{"formula": "CaSi2B2O8", "sg": "P-1", "xc": "r²SCAN", "mean Bader basin volume (Ca) [Å³]": 11.3, "mean Bader basin volume (Si) [Å³]": 2.5, "mean Bader basin volume (B) [Å³]": 1.2, "mean Bader basin volume (O) [Å³]": 11.2}